First-principles data

formula, symmetry, functional, result, experiment
tetragonal InTe, "I4/mcm, No. 140", r²SCAN+rVV10, mass density 6.28 g/cm3; cohesion energy 2.95 eV per atom; density of states at the Fermi level 0.024 per eV per atom, density 6.29 g/cm³ (298 K)
GaSBr7, Pc, r²SCAN, mass density 3.51 g/cm3; formation energy with respect to competing phases -25 meV per atom; cohesion energy 2.14 eV per atom, -
Ba3Ga4O9, R-3m, r²SCAN, mass density 6.81 g/cm3; formation energy with respect to competing phases 177 meV per atom; cohesion energy 5.04 eV per atom, -
Zr₃La₂Ge₄, "Pnma, No. 62", r²SCAN, mass density 6.84 g/cm3; formation energy with respect to competing phases 6 meV per atom; cohesion energy 5.43 eV per atom; density of states at the Fermi level 0.54 per eV per atom, -